DFT results

harmonic transition-state theory on optB88-vdW//rev-vdW-DF2 gives the reaction Ir(EtCp)(cod)* → Ir(cod)* + (EtCp)* on Ir(211) precovered with 5.5 H per nm² (1.82 nm² cell, cod: 1,5-cyclooctadiene) (remark: the same calculation in rev-vdW-DF2 missed its lab check on clean surfaces' barriers; an adsorbate's ring lies on the surface, and has nearly left its metal; the barrier may be far too high, as the path may not begin at the reactant's lowest pose; DFT didn't follow the whole path; may be too fast, as any rise to the separated fragments isn't counted) a log10 of the forward rate coefficient in s⁻¹ at 200 °C of -8.4, a log10 of the forward rate coefficient in s⁻¹ at 300 °C of -4.2 and a log10 of the forward rate coefficient in s⁻¹ at 400 °C of -1.2.
DFT-r2SCAN gives vanadium interstitial migration in cubic tantalum carbide TaC (space group #225) (remark: not checked against measurements) a migration barrier in all three dimensions of 0.99 eV and a formation energy of the highest transition state for V migration, referenced to bulk V of 8.67 eV.
r2SCAN+rVV10 gives a surface Ge atom (bonded to 3 Ge, and to N of the adsorbate; 0.4 Å below the adsorbate-free surface's top heavy atom) beside the adsorbed product of the step SiH(NMe2)3 → SiH(NMe2)2* + NMe2* on bare (100)-oriented germanium surface with asymmetric dimers in a primitive (2×2) pattern (0.78 nm⁻² coverage) (remark: the product may have lower forms) a shortest Ge-Ge bond distance of 2.47 angstrom, a longest Ge–Ge bond of 2.56 angstrom and a r(Ge_surf–N_ads) of 1.87 angstrom.
ωB97X-D3(BJ) predicts that the gas-phase formation of SiI₃OCH₃ and CH₃OH from SiI₂(OCH₃)₂ and HI by protonolysis has an activation entropy ΔS‡ at 298 K and 1 bar for the singlet pathway from isolated reactants of -156.9 J/(mol K) and a change in zero-point energy on going from the free reactants to the singlet transition state of 12.8 kJ mol⁻¹.
DFT-r2SCAN gives N on P's site next to a vacancy of P in zinc-blende GaP (space group F-43m) (charge +3, atom: N with 4 Ga at 1.95 to 2.11 Å, part of the defect) a ground-state partial charge on nitrogen from Bader analysis of -1.35 e.
harmonic transition-state theory on r2SCAN+rVV10//rev-vdW-DF2 gives *PF₂ → *PF + *F over Rh(100) (remark: the same calculation in rev-vdW-DF2 missed its lab check on barriers) a log10 of the forward rate coefficient in s⁻¹ at 200 °C of 8.0, a log10 of the forward rate coefficient in s⁻¹ at 300 °C of 8.8, a log10 of the forward rate coefficient in s⁻¹ at 400 °C of 9.4 and a log10 kb (s⁻¹ per site, unit coverages) at 300 °C of 2.1.
r2SCAN+rVV10 gives the band of the bend of OH bonded to Si (mixed with the antisymmetric Si-O stretch of O bonded to two Si; the lower in wavenumber of 2 such; one mode per cell) at the reacting site before the step O-H* + O-SiMe2(NMe2)* → (O)2SiMe2* + HNMe2 (earlier: SiMe2(NMe2)2 binds at O-H and loses NMe2 as HNMe2) on a-SiO₂ (4.1 OH/nm²) (A_cell = 1.5 nm²) (remark: one small patch, and a learned potential made the glass) a contribution of the assigned motion to the band of 61 %.
r2SCAN ΔSCF on r2SCAN+rVV10 geometries gives a surface Ti atom (bonded to 5 O, and to O of the adsorbate; 0.7 Å below the adsorbate-free surface's top heavy atom) beside intact adsorbed H2O2 on clean (101)-oriented anatase-type TiO₂ surface (0.86 nm⁻² coverage) (remark: its calibration, in a metal, may not carry over; less sure for a transition metal in a compound) a Ti 2p3/2 binding energy (referenced to the vacuum level of the adsorbate-free surface, calibrated to one measured line) of 463.42 eV.